## BaZnOSe (P3m1), on the lattice of BaZnOTe
PBEsol results
calculated band gap: 1.46 eV

## ZrV4W (F-43m), at 6 GPa
HSE06 results
density of states within about 0.2 eV of the Fermi level: 1.040 states/eV per atom

## rhombohedral ordered Mg<sub>0.4</sub>Zn<sub>0.6</sub>S<sub>0.4</sub>Te<sub>0.6</sub> (R3m)
r2SCAN+rVV10 results
mean electron effective mass: 0.23 m_e

## A15 Nb<sub>3</sub>Au, biaxial ε<sub>∥</sub> = +0.5%, (110) plane
r2SCAN results
lowest optical phonon at the zone centre (negative if imaginary): 77.09 cm⁻¹

## Hf5TiS6 (P-62m), +1% biaxial strain in the (0001) plane
PBEsol+DMFT results
largest lasting moment of a d shell in the paramagnet: 0.000 μB
largest instantaneous moment of a d shell: 1.577 μB
mass enhancement of the quasiparticles: 1.042

## CaSnSe2 (R-3m)
BEEF-vdW results
lowest optical phonon at the zone centre (negative if imaginary): 50.32 cm⁻¹

## monoclinic BaSr<sub>2</sub>Cu<sub>3</sub>O<sub>6</sub> (C2/m)
HSE06 results
calculated band gap: 0.00 eV

## tetragonal B<sub>2</sub>AsN (P-4m2), pressure: 8 GPa
LDA results
volume: 9.0 Å³/atom

## monoclinic SrGeSb<sub>2</sub>O<sub>8</sub> (C2/m)
MACE-MPA-0 (machine-learned potential) results
remark: without LO-TO splitting
highest zone-center phonon frequency: 776 cm-1

## Nb4Mn (I4/m), +3% biaxial strain in the (001) plane, other dimensions held
r2SCAN results
remark: without LO-TO splitting
highest zone-center phonon frequency: 226 cm-1

## monoclinic Sr<sub>2</sub>PbGe<sub>3</sub>Sb<sub>3</sub>As (Cm)
PBEsol results
shear modulus (Hill average): 25.25 GPa
Young's modulus (Hill average): 62.96 GPa
highest zone-centre vibration of the computed cell: 181.4 cm⁻¹
energy of mixing from Sr2Ge4Sb3As and Sr2Pb4Sb3As in the Cm structure: 28.35 meV/atom
Poisson's ratio (Hill average): 0.247
longitudinal speed of sound in a polycrystal: 3.496 km/s

## tetragonal ordered Hf<sub>0.5</sub>Ti<sub>0.5</sub>O<sub>2</sub> (I4<sub>1</sub>md), uniaxial [001] strain of +1.2%
rev-vdW-DF2 results
energy relative to the unstrained cell: 1.883 meV/atom
uniaxial stress, positive in tension: 4.502 GPa

## Ga2AlAs3 (I-4m2), -1% biaxial strain in the (001) plane
r2SCAN results
lowest optical phonon at the zone centre (negative if imaginary): 75.39 cm⁻¹
mean lattice thermal conductivity at 300 K: 37.92 W/(m K)
lattice thermal conductivity across the c axis at 300 K: 40.87 W/(m K)
mean lattice thermal conductivity at 300 K with a single isotope of each element: 38.58 W/(m K)

## tetragonal Nb<sub>5</sub>Mo (P4/mmm)
r2SCAN results
lattice constant a: 3.259 Å
lattice constant c: 9.910 Å
density: 8.841 g/cm³
mean distance to the nearest neighbour: 2.814 Å

## GeZr4S3Se7 (P3m1), on the lattice of HfZr4S3Se7
r2SCAN+D3(BJ) results
remark: without LO-TO splitting
highest zone-center phonon frequency: 323 cm-1

## trigonal BeSe (P-3m1)
PBEsol on HSE06 bands with spin–orbit coupling results
remark: doubtful
electron mobility at 300 K (along c): 36.79 cm²/(V s)

## orthorhombic titanium niobium tungsten nitride TiNbW2N4 (Amm2)
PBEsol results
density of states within about 0.2 eV of the Fermi level: 0.279 states/eV per atom
shear modulus (Hill average): 240.4 GPa
Young's modulus (Hill average): 590.7 GPa
Poisson's ratio (Hill average): 0.228
longitudinal speed of sound in a polycrystal: 7.633 km/s
transverse speed of sound in a polycrystal: 4.529 km/s

## MnOs2Al3 (Cmmm), on the lattice of MnFe2Al3
HISS results
calculated band gap: 0.00 eV

## trigonal W<sub>2</sub>Al (P-3m1)
BEEF-vdW results
resistivity times mean free path, ρλ (in the basal plane): 8.519 10⁻¹⁶ Ω m²
resistivity times mean free path, ρλ (along c): 11.81 10⁻¹⁶ Ω m²

## orthorhombic Na<sub>2</sub>Pd<sub>3</sub>O<sub>4</sub> (Immm), uniaxial [001] strain of +1%
r2SCAN results
energy relative to the unstrained cell: 0.402 meV/atom
uniaxial stress, positive in tension: 1.061 GPa

## LaYSbBi (Cm)
HSE06 results
calculated band gap: 0.00 eV

## orthorhombic ordered Ge<sub>0.75</sub>Si<sub>0.25</sub> (Pmma), biaxial ε<sub>∥</sub> = +3%, (010) plane
PBEsol results
lowest optical phonon at the zone centre (negative if imaginary): 65.74 cm⁻¹

## triclinic OsSi<sub>4</sub>P<sub>4</sub> (P1), uniaxial [010] strain of +3%
PET-OMat-S+D3(BJ) (machine-learned potential) results
volume: 16.8 Å³/atom

## tetragonal Sr<sub>2</sub>GeO<sub>4</sub> (I4/mmm), biaxial ε<sub>∥</sub> = +1%, (001) plane
r2SCAN results
lattice constant a: 3.873 Å
lattice constant c: 12.27 Å
density: 5.628 g/cm³
mean distance to the nearest neighbour: 2.071 Å
shortest distance from Ge to its first shell of neighbours: 1.885 Å
longest distance from Ge to its first shell of neighbours: 1.937 Å